Simulation summary

At the DFT-HSE06 level, the (100) surface of RhRuCaC$_2$ (space group I$\bar{4}$m2, No. 119) (14.8 Å thick layer) (remark: doubtful: it includes the strain energy of another functional's geometry) shows a surface energy of 1.32 J/m².
According to DFT-HSE06, Pt substituting for Pd in Pd3In7 (space group Im-3m) (1 in 12) has a substitution energy of -0.14 eV.
According to r2SCAN+SOC, the (100) surface of ZrHfAs$_2$S$_2$ (space group Imm2, No. 44) (5.3 Å thick layer) (remark: doubtful: it includes the strain energy of another functional's geometry) has a surface energy of 1.24 J/m².
According to PBEsol+DMFT, L12 Ni$_3$Mn has a largest lasting moment of a d shell in the paramagnet of 3.445 μB and a largest instantaneous moment of a d shell of 3.623 μB.
At the DFT-PBEsol level, P substituting for N (site 2 of 6) in Hf6ZrCN6 (space group Cm) (1 in 18) shows a substitution energy of 3.18 eV.
According to DFT-r2SCAN, a neutral native Ni interstitial in Sn$_4$AuNi$_2$ (space group R$\bar{3}$m, No. 166) (28-atom supercell) has a density of states within about 0.4 eV of the Fermi level of 0.357 states/eV per atom.
According to TASK, a neutral H interstitial in GaAl6P4As3 (space group R3m) (42-atom cell) (remark: doubtful) has a net spin moment of the cell of 0.134 μB and a largest spin moment on one atom of 0.026 μB.
According to DFT-PBEsol, a film with its surfaces parallel to the (001) planes of CaO$_2$ (thickness ~14 Å, Mg replacing the outermost Ca atoms) has a mean distance to the nearest neighbour of 1.751 Å, a height between the outermost atoms of 11.22 Å and a distance from a replaced site to the nearest atom of the rest of the film of 2.094 Å.
According to DFT (LDA), the (010) surface of InGa3N2As2 (space group Cm) (3.6 Å film) has an ionization energy of 5.34 eV.
According to DFT-PBEsol, the (100) surface of BiF$_3$ (space group Pnma, No. 62) (6.5 Å thick layer) has a surface energy of 0.46 J/m².
According to r2SCAN+rVV10, a sheet of Mo2S3Te (remark: doubtful) has an ionization energy of 6.18 eV.
At the HISS level, Ca at the Sr position (16-fold site) in Zn$_2$Ag$_9$Sr$_3$ (space group Immm, No. 71) (Ca doping level: 16.7%) shows a density of states within about 0.4 eV of the Fermi level of 0.317 states/eV per atom.
At the r2SCAN-L level, NbTaY$_2$Si$_2$ (space group P$\bar{4}$m2, No. 115) shows a density of states within about 0.4 eV of the Fermi level of 0.759 states/eV per atom.
According to rVV10, a freestanding sheet of NaH$_3$O$_2$ (space group Pbca, No. 61) (1 ML) has an electron effective mass of 0.64 electron masses.
At the PET-OMat-S (machine-learned potential) level, InTi$_4$C$_2$P (space group P$\bar{6}$m2, No. 187) shows a bulk modulus of 140 GPa.
According to WC, Cs$_2$Se$_3$ (space group Cmc2$_1$, No. 36) (remark: doubtful: it includes the strain energy of another functional's geometry) has a formation energy of -0.83 eV per atom.